Simulation summary

| compound | space group | case | functional | remark | result |
|---|---|---|---|---|---|
| GaMgO4Sc (11-20) | R3m, #160 | 6.6 Å thick film | PBE | - | electron affinity 2.71 eV |
| AlInO3 | R32, #155 | V_O^{×} defect (2-fold site), 40-atom host supercell, chemical potentials taken from the elemental phases | revPBE | doubtful: it includes the strain energy of another functional's geometry | defect formation energy 4.78 eV |
| C2SiW | P6_3mc, #186 | - | LDA | - | density of states within about 0.4 eV of the Fermi level 0.453 states/eV per atom |
| MoW2 (010) | Cmmm, #65 | 9.5 Å thick film | PBE | - | density of states within about 0.2 eV of the Fermi level 1.004 states/eV per atom |